Calculated properties

| formula | space group | method | result |
|---|---|---|---|
| AcTcO4F2 | #1 | r2SCAN meta-GGA | electrons per atom (filled shells, Ac 6d) 0.9; band centre from the valence band top (filled shells, Ac 6d) -2.09 eV; electrons per atom (filled shells, Ac 5f) 0.4; band centre from the valence band top (filled shells, Ac 5f) -1.40 eV; electrons per atom (filled shells, Tc 4d) 4.2; band centre from the valence band top (filled shells, Tc 4d) -4.05 eV |
| RbUO2(NO3)3 | #167 | r2SCAN meta-GGA | electrons per atom (filled shells, N 2p) 1.8; band centre from the valence band top (filled shells, N 2p) -7.22 eV; electrons per atom (filled shells, O 2p) 4.4; band centre from the valence band top (filled shells, O 2p) -2.45 eV |